1. α-quartz SiO2 (P3221), Pt on Si's site, charge 0, spin 1, about C2 symmetry, nucleus: O with 1 Si at 1.62 Å and 1 Pt at 1.87 Å, 1.87 Å from the atom with the most spin, mean of 2 alike: DD-PBE0 on HSE06 geometries isotropic ¹⁷O HFCC -15.2 MHz, anisotropic ¹⁷O hyperfine coupling constant b (A∥ = a + 2b) -18.1 MHz, e²qQ/h for ¹⁷O -6.32 MHz, net unpaired spin inside the atomic Voronoi polyhedron 0.214 electrons